Crystal, Space group, Functional, Result
UO2At, "Cmcm, orthorhombic", r2SCAN+rVV10 shifted to the HSE06 gap, n∞ 2.58; ion-clamped dielectric constant 6.66; refractive index n (λ = 589 nm) 3.14; static electronic birefringence 0.496; birefringence (λ = 589 nm) 1.243; direct absorption onset at α = 1 μm⁻¹ 1.74 eV
K2MnZr2Te6, "C2/m, monoclinic", r2SCAN+rVV10 shifted to the HSE06 gap, n∞ 3.18; ion-clamped dielectric constant 10.1; refractive index n (λ = 589 nm) 3.56; static electronic birefringence 0.799; birefringence (λ = 589 nm) 0.352; direct absorption onset at α = 1 μm⁻¹ 1.16 eV
CdH3SI3, "Pm, monoclinic", r2SCAN+rVV10 shifted to the HSE06 gap, n∞ 2.00; ion-clamped dielectric constant 4.02; refractive index n (λ = 589 nm) 2.09; static electronic birefringence 0.125; birefringence (λ = 589 nm) 0.149; Abbe number 15
Na2CaCuBr5, "Cmc21, orthorhombic", r2SCAN+rVV10 shifted to the HSE06 gap, n∞ 1.81; ion-clamped dielectric constant 3.26; refractive index n (λ = 589 nm) 1.84; static electronic birefringence 0.014; birefringence (λ = 589 nm) 0.017; Abbe number 31
CdAl2Te3Se, "P1, triclinic", r2SCAN+rVV10 shifted to the HSE06 gap, n∞ 2.62; ion-clamped dielectric constant 6.85; refractive index n (λ = 589 nm) 2.85; static electronic birefringence 0.034; birefringence (λ = 589 nm) 0.057; direct absorption onset at α = 1 μm⁻¹ 2.66 eV
Lu3BiO3, "C2/m, monoclinic", r2SCAN shifted to the HSE06 gap, n∞ 3.09; ion-clamped dielectric constant 9.55; refractive index n (λ = 589 nm) 2.98; static electronic birefringence 0.894; birefringence (λ = 589 nm) 0.733; direct absorption onset at α = 1 μm⁻¹ 0.96 eV
Y3InTe6, "Cmc21, orthorhombic", r2SCAN+rVV10 shifted to the HSE06 gap, n∞ 2.99; ion-clamped dielectric constant 8.95; refractive index n (λ = 589 nm) 3.54; static electronic birefringence 0.121; birefringence (λ = 589 nm) 0.293; direct absorption onset at α = 1 μm⁻¹ 1.71 eV
CsK2Ag3Bi2, "R-3m, rhombohedral", r2SCAN+rVV10 shifted to the HSE06 gap, n∞ 3.06; ion-clamped dielectric constant 9.36; refractive index n (λ = 589 nm) 4.29; static electronic birefringence 0.203; birefringence (λ = 589 nm) 0.964; direct absorption onset at α = 1 μm⁻¹ 1.51 eV
Ba6P2NF3, "C2/m, monoclinic", r2SCAN+rVV10 shifted to the HSE06 gap, n∞ 2.35; ion-clamped dielectric constant 5.51; refractive index n (λ = 589 nm) 2.79; static electronic birefringence 0.093; birefringence (λ = 589 nm) 0.146; direct absorption onset at α = 1 μm⁻¹ 1.92 eV
Na7Al3O8, "P-1, triclinic", r2SCAN shifted to the HSE06 gap, n∞ 1.56; ion-clamped dielectric constant 2.44; refractive index n (λ = 589 nm) 1.58; static electronic birefringence 0.003; birefringence (λ = 589 nm) 0.003; Abbe number 40
needle-like SrHfSe3, Pnma, r2SCAN+rVV10 shifted to the HSE06 gap, n∞ 2.79; ion-clamped dielectric constant 7.81; refractive index n (λ = 589 nm) 3.21; static electronic birefringence 0.184; birefringence (λ = 589 nm) 0.433; direct absorption onset at α = 1 μm⁻¹ 1.82 eV
Na2PuSe3, "C2/m, monoclinic", r2SCAN+rVV10 shifted to the HSE06 gap, n∞ 2.61; ion-clamped dielectric constant 6.80; refractive index n (λ = 589 nm) 2.74; static electronic birefringence 0.374; birefringence (λ = 589 nm) 0.104; direct absorption onset at α = 1 μm⁻¹ 1.48 eV
K2GeTe3O12, "R-3m, rhombohedral", r2SCAN shifted to the HSE06 gap, n∞ 1.82; ion-clamped dielectric constant 3.31; refractive index n (λ = 589 nm) 1.86; static electronic birefringence 0.048; birefringence (λ = 589 nm) 0.051; Abbe number 29
NH4Al(CO3)(OH)2, "Pnma, orthorhombic", r2SCAN+rVV10 shifted to the HSE06 gap, n∞ 1.56; ion-clamped dielectric constant 2.43; refractive index n (λ = 589 nm) 1.57; static electronic birefringence 0.115; birefringence (λ = 589 nm) 0.120; Abbe number 78
C6H14ClNO6, "P21, monoclinic", r2SCAN+rVV10 shifted to the HSE06 gap, n∞ 1.56; ion-clamped dielectric constant 2.44; refractive index n (λ = 589 nm) 1.57; static electronic birefringence 0.052; birefringence (λ = 589 nm) 0.054; Abbe number 74
Ti3TeS8, R-3m, r2SCAN+rVV10 shifted to the HSE06 gap, n∞ 3.64; ion-clamped dielectric constant 13.2; refractive index n (λ = 589 nm) 2.85; static electronic birefringence 1.195; birefringence (λ = 589 nm) 0.133; direct absorption onset at α = 1 μm⁻¹ 1.39 eV